Calculated properties

Q: What does r2SCAN-D4//ωB97X-D3(BJ) give for the gas-phase ion-pair formation e⁻ + iPr-amd → (CH3)2CHNC(CH3)NC(CH3)2⁺ + H⁻ + e⁻ (parent molecule: the neutral radical of the N,N'-diisopropylacetamidinato ligand) (remark: not checked against measurements)?
A: The minimum energy thermochemically required for the reaction at 0 K is 8.23 eV.